Q: What does r2SCAN give for Gd3Pt2AuIn3 in P-62m?
A: The electronic density of states near the Fermi level (within about 0.2 eV) is 0.519 states/eV per atom, the spin polarization near the Fermi level is -18.73 % and the highest spin magnetic moment among all atomic sites is 7.124 μB.

Task: estimate the r2SCAN result for Nb2TaV2Al in C2/m.
Answer: electronic density of states near the Fermi level (within about 0.2 eV) 0.919 states/eV per atom

Q: What does optB88-vdW give for NbMo7 in P4/mmm (strained +2.4% in shear between [100] and [001])?
A: The electronic density of states near the Fermi level (within about 0.2 eV) is 0.558 states/eV per atom.

Q: What does HLE17 give for LuNiIn2 in Cmcm?
A: The electronic density of states near the Fermi level (within about 0.2 eV) is 0.399 states/eV per atom.

Task: estimate the OFR2 result for AgCO3 in R-3c ((0001) biaxial strain, ε = +2%).
Answer: electronic density of states near the Fermi level (within about 0.2 eV) 0.484 states/eV per atom, strain energy 3.158 meV per atom and mean in-plane stress σ∥ (positive = tensile) 2.428 GPa

Task: estimate the BEEF-vdW result for Pt5Ge in C2/m.
Answer: electronic density of states near the Fermi level (within about 0.2 eV) 0.673 states/eV per atom

Task: estimate the PBEsol result for AlB2-type ScB2.
Answer: electronic density of states near the Fermi level (within about 0.2 eV) 0.307 states/eV per atom and average electron speed at the Fermi level 6.079 10⁵ m/s

Q: What does PBEsol+SOC give for LaCuGe in P-6m2 (+1.5% biaxial strain in the (0001) plane)?
A: The electronic density of states near the Fermi level (within about 0.2 eV) is 0.639 states/eV per atom, the average electron speed at the Fermi level is 2.806 10⁵ m/s, the strain energy is 5.498 meV per atom and the mean in-plane stress σ∥ (positive = tensile) is 2.703 GPa.

Task: estimate the r2SCAN result for epsilon-TaN in P-62m (+3% axial strain along [1-100] at fixed cross-section) (remark: doubtful: the average over energy may be far from the value at the Fermi level itself, and can even change the other way).
Answer: electronic density of states near the Fermi level (within about 0.2 eV) 0.093 states/eV per atom

Task: estimate the r2SCAN result for ZnAl2B6 in P6/mmm.
Answer: electronic density of states near the Fermi level (within about 0.2 eV) 0.091 states/eV per atom

Q: What does r2SCAN+rVV10+SOC give for La2Au6Al in P-3m1?
A: The electronic density of states near the Fermi level (within about 0.2 eV) is 0.417 states/eV per atom.

Q: What does HSEsol give for MgAuSb in F-43m ((001) biaxial strain, ε = -1%)?
A: The electronic density of states near the Fermi level (within about 0.2 eV) is 0.093 states/eV per atom, the strain energy is 1.114 meV per atom and the mean in-plane stress σ∥ (positive = tensile) is -0.860 GPa.

Q: What does v2-sregTM give for PdNi2Si2 in I4/mmm?
A: The electronic density of states near the Fermi level (within about 0.2 eV) is 0.612 states/eV per atom.

Task: estimate the MVS result for Cr8Ir in I4/mmm (-1.5% uniaxial deformation along [001]).
Answer: electronic density of states near the Fermi level (within about 0.2 eV) 0.969 states/eV per atom

Q: What does PBEsol give for VRu3 in I4/mmm (in the unit cell of VNi3)?
A: The electronic density of states near the Fermi level (within about 0.2 eV) is 0.782 states/eV per atom and the average electron speed at the Fermi level is 5.849 10⁵ m/s.

Task: estimate the r2SCAN+rVV10 result for Ir3Si2 in P-3m1 ((0001) biaxial strain, ε = -1%).
Answer: electronic density of states near the Fermi level (within about 0.2 eV) 0.194 states/eV per atom